DFT results

Within r2SCAN meta-GGA, monoclinic Ga3SnCN3 in Pm, No. 6 (remark: doubtful: two programs disagree under PBEsol) is found to have a polarization-averaged long-wavelength refractive index of 2.552.
rhombohedral RbLaSSe in R3m, No. 160 was studied in GGA-PBEsol, where its polarization-averaged long-wavelength refractive index equals 2.261 and its optical birefringence (extraordinary minus ordinary) equals -0.303.
Within GGA-PBEsol, tetragonal gallium orthotantalate in I41md, No. 109 is found to have a polarization-averaged long-wavelength refractive index of 2.278 and an optical birefringence (extraordinary minus ordinary) of 0.075.
Within GGA-PBEsol, hexagonal SrZnOTe in P63mc, No. 186 is found to have a polarization-averaged long-wavelength refractive index of 2.507.
Within GGA-PBEsol, tetragonal NaGaSnO4 in I-4, No. 82 is found to have a polarization-averaged long-wavelength refractive index of 1.791 and an optical birefringence (extraordinary minus ordinary) of 0.030.
Within GGA-PBEsol, cubic Sn6SiO8 in F-43m, No. 216 (+1.12% shear strain between [110] and [001]) (remark: doubtful: the cells may differ in a second way, such as a distortion that only some of them made, so their differences needn't come from the stated change) is found to have a polarization-averaged long-wavelength refractive index of 2.391.
Be2CdZnTe4 in I-4 was studied in GGA-PBEsol, where its polarization-averaged long-wavelength refractive index equals 2.883 and its optical birefringence (extraordinary minus ordinary) equals -0.071.
monoclinic ScAlTa2O8 in P2/m, No. 10 was studied in GGA-PBEsol, where its polarization-averaged long-wavelength refractive index equals 2.243.
orthorhombic magnesium diazide in Fddd, No. 70 was studied in r2SCAN meta-GGA, where its polarization-averaged long-wavelength refractive index equals 1.506.
Within GGA-PBEsol, tetragonal Be4CdS5 in I-4m2, No. 119 is found to have a polarization-averaged long-wavelength refractive index of 2.383 and an optical birefringence (extraordinary minus ordinary) of 0.057.
Within GGA-PBEsol, trigonal BaSrAl4O8 in P-31m, No. 162 is found to have a polarization-averaged long-wavelength refractive index of 1.776 and an optical birefringence (extraordinary minus ordinary) of -0.029.
Within GGA-PBEsol, trigonal MgBeZnTe3 in P3m1, No. 156 is found to have a polarization-averaged long-wavelength refractive index of 2.705.